- orthorhombic Ge1 Pt1 Si1 Ti2 (space group Cmmm): PET-OMat-S (machine-learned potential) energy per atom referenced to the Pmc21 atomic arrangement 5.090 meV atom⁻¹
- hexagonal Au1 Cd1 La2 Si2 (space group P-6m2): SevenNet-0 (machine-learned potential) bulk modulus K 73 GPa